A surface Ga atom (bonded to 3 O, and to O of the adsorbate; 2.0 Å below the adsorbate-free surface's top heavy atom) beside reacted MoO2Cl2 (split into ClMoO2 (on Ga and O) and Cl (on Zn)) on bare a-InGaZnO4 (areal coverage of 0.86 per square nanometer) was studied in PBEsol ΔSCF on r2SCAN+rVV10 geometries (remark: its lab check passed, but had no case like this; one small patch, and a learned potential made the glass; its calibration, in a metal, may not carry over; other products may be lower), where its core-level Ga 2p3/2 binding energy (from the vacuum level of the adsorbate-free surface, calibrated to one measured line) equals 1123.38 eV.